DFT results

Calculations on the LuMg (111)/MgTa2O6 (101) interface with r2SCAN+rVV10 yield a minimum atom–atom distance between film and substrate of 2.01 Å and an interfacial dipole of -0.72 eV.

With r2SCAN+rVV10, we obtain for the Ti3AlN (110)/ZnSe (110) interface a minimum atom–atom distance between film and substrate of 2.44 Å and an interfacial dipole of -1.14 eV.

Calculations on Rh3Se8 on top of 3C-SiC (110) with r2SCAN with HSE06 band edges (remark: this method failed its lab check) yield a barrier height ΦBn of 0.57 eV and a barrier height ΦBp of 1.65 eV.

With HSE06 hybrid DFT, we obtain for the hydrogen interstitial at the interface between In0.25Ga0.75N and the GaN(0001) substrate (2.85 × 10¹⁴ atoms per square centimeter) an interstitial energy in the GaN interior with respect to the main interface site of 0.58 eV, a ΔE (interface interstitial minus main interface site) of 0.00 eV and an interstitial energy in the In0.25Ga0.75N interior with respect to the main interface site of 0.04 eV.

Calculations on the Fe (110)/C (111) (diamond structure) interface with r2SCAN+rVV10 (remark: this method failed its lab check) yield a work of separation of 2.48 J/m², a Wad (capped at 2γ_metal) of 2.48 J/m² and a wetting angle of 97 deg. When Fe on C (graphite) is measured, the work of adhesion is 3.34 J/m² (1823 K, liquid metal, not carbon-saturated, wetting angle).

With r2SCAN+rVV10, we obtain for the Li2Te (111)/InSe (0001) (P6_3/mmc) interface a work of separation of 0.23 J/m², a minimum atom–atom distance between film and substrate of 3.05 Å and an interfacial dipole of -0.14 eV.

With a dielectric-dependent hybrid + SOC, we obtain for the β-Al1.25In0.25Ga0.5O3/β-AlGaO3 heterojunction on a (−201) β-Ga2O3 substrate (remark: this method failed a lab check: barrier for holes) a ΔEv (β-Al1.25In0.25Ga0.5O3 relative to β-AlGaO3) of 0.066 eV.

Calculations on amorphous Y0.8Si0.2O1.6 on 4H-SiC with dielectric-dependent PBE0 (remark: a learned potential made the glass) yield a calculated dielectric film band gap (Eg) of 6.270 eV.

Calculations on Cd on top of H-terminated diamond (110) with r2SCAN with HSE06 band edges (remark: this method failed its lab check) yield a barrier height ΦBn of 4.85 eV and a barrier height ΦBp of 0.45 eV.

With r2SCAN+rVV10, we obtain for the CdSnP2 (110)/AlInP2 (112) [zincblende (110)] interface, lattice match 3 a work of separation of 1.78 J/m², a d_min across the interface of 2.34 Å and an interfacial dipole of 0.00 eV.

Calculations on the HoS (100)/CuBS2 (110) interface with r2SCAN+rVV10 yield a minimum atom–atom distance between film and substrate of 2.59 Å and an interfacial dipole of -2.06 eV.

Calculations on the orthorhombic BaTiO3 (010)/KTbS2 (10-14) interface with r2SCAN+rVV10 yield a work of separation of 0.80 J/m², a minimum atom–atom distance between film and substrate of 2.24 Å and an interfacial dipole of -0.56 eV.

Calculations on the HoN (100)/MnF2 (110) interface with r2SCAN+rVV10 yield a work of separation of 0.70 J/m², a minimum atom–atom distance between film and substrate of 2.34 Å and an interfacial dipole of -0.05 eV.

Calculations on crystalline Ta3Ru/ZrO2, with 4.5 O/nm² at the interface with r2SCAN meta-GGA (remark: a learned potential made the glass; this method failed its lab check) yield a metal gate effective work function of 3.914 eV.

With HSE06 + SOC, we obtain for the Ga0.0625In0.9375P/AlP0.1875As0.8125 heterojunction on a (001) GaAs substrate a ΔEc (AlP0.1875As0.8125 relative to Ga0.0625In0.9375P) of 0.213 eV, a ΔEv (Ga0.0625In0.9375P relative to AlP0.1875As0.8125) of 0.292 eV, a calculated Eg(In0.9375Ga0.0625P) of 1.454 eV and a calculated Eg(AlAs0.8125P0.1875) of 1.959 eV.

With r2SCAN+rVV10, we obtain for the Ca (100)/BaWO4 (001) interface (remark: this method failed a lab check: work of separation) a work of separation of 1.24 J/m².